Q: What does DFT-HSE06 give for In on Sn's site in rutile SnO2 (P42/mnm) (charge -1)?
A: The on-site force constant of In (softest direction) is 13.2 eV/Å², the on-site force constant of In (intermediate direction) is 18.5 eV/Å² and the on-site force constant of In (stiffest direction) is 25.2 eV/Å².

Q: What does DFT-r2SCAN give for In on Si's site in 3C-SiC (F-43m) (charge -1)?
A: The on-site force constant of In (in any direction) is 20.6 eV/Å².

Q: What does DFT-PBEsol give for an In_{Ga} center in gallium mononitride (GaN) (neutral charge state)?
A: The on-site force constant of In (softest direction) is 17.9 eV/Å², the on-site force constant of In (intermediate direction) is 18.8 eV/Å² and the on-site force constant of In (stiffest direction) is 18.8 eV/Å².

Q: What does DFT-HSE06 give for bixbyite diindium trioxide (Ia-3) (In(S6) site)?
A: The on-site force constant of In (softest direction) is 10.6 eV/Å², the on-site force constant of In (intermediate direction) is 19.2 eV/Å² and the on-site force constant of In (stiffest direction) is 19.2 eV/Å².